Relaxed structures from a DFT study of a free-standing 0.59 nm diameter [100] nanowire of ZrSi2 (Cmcm); 6 atoms per repeat

They can include metastable forms, forms that only their symmetry keeps from distorting, and reference structures, such as a clean host or a free molecule. Many lattices were held, and may come from another functional.

A wire (4 Si and 2 Zr atoms), relaxed in PBEsol:
6
Lattice="3.689 0 0 0 15.4 0 0 -7.7 13.3368" pbc="T F F"
Si 1.844 3.85 5.309
Zr 0 2.14 5.788
Zr 0 5.56 5.788
Si 1.844 2.193 7.637
Si 1.844 5.507 7.637
Si 0 3.85 7.853

A wire (4 Si and 2 Zr atoms), relaxed in r2SCAN:
6
Lattice="3.689 0 0 0 15.4 0 0 -7.7 13.3368" pbc="T F F"
Si 1.845 3.85 5.189
Zr 3.689 2.149 5.802
Zr 3.689 5.551 5.802
Si 1.845 2.213 7.69
Si 1.845 5.487 7.691
Si 0 3.85 7.837

A wire (4 Si and 2 Zr atoms, net moment 0.6 μB), relaxed in r2SCAN:
6
Lattice="3.689 0 0 0 15.4 0 0 -7.7 13.3368" pbc="T F F"
Si 1.844 3.845 5.243
Zr 0 2.132 5.798
Zr 0 5.563 5.794
Si 1.844 2.184 7.655
Si 1.844 5.516 7.676
Si 0 3.86 7.845
